DFT results

DFT-HSE06 run on Ga₄PSb₃ in Cm, (001) plane strained biaxially by -2.4%, remaining dimensions unchanged finished: strain energy = 14.40 meV per atom, average in-plane stress (tensile positive) = -3.809 GPa
DFT (LDA) run on CdO₄Sn₃ in Amm2 (remark: without LO-TO splitting) finished: highest-frequency Γ mode without LO–TO splitting = 527 cm^-1
PET-OMat-S+D3(BJ) (machine-learned potential) run on Ge₂Mg₂P₃Sb in C2 finished: volume = 24 Å³ per atom
DFT-r2SCAN run on AsRbS₂ in Cc, (010) plane strained biaxially by +2%, remaining dimensions unchanged finished: static dielectric constant κ = 8
G0W0+BSE run on Hf₂O₇Sc₂ in C2/m finished: binding energy Eb of the lowest-energy direct exciton = 0.963 eV, photon energy of the first optically allowed exciton resonance = 5.606 eV, refractive index n at 589 nm with electron-hole interaction = 2.036
MACE-MPA-0 (machine-learned potential) run on BiInO₄ in Cmcm finished: volume = 16 Å³ per atom
DFT-r2SCAN run on N₃Ta₄ in I4/mmm, uniaxial ε_[001] = +2.4%, ε⊥ = 0 finished: density of states within about 0.2 eV of the Fermi energy = 0.270 states/eV per atom, strain energy = 12.21 meV per atom, tension-positive uniaxial stress = 13.12 GPa
DFT-PBEsol run on La₂O₆SnSr in R3̄, uniaxial strain ∥ [112̄0]: -3% finished: frequency of the lowest Γ-point optical mode (negative values denote imaginary frequencies) = 105.1 cm^-1, one-third of the trace of the high-frequency dielectric tensor = 4.378, polarization-averaged long-wavelength refractive index = 2.092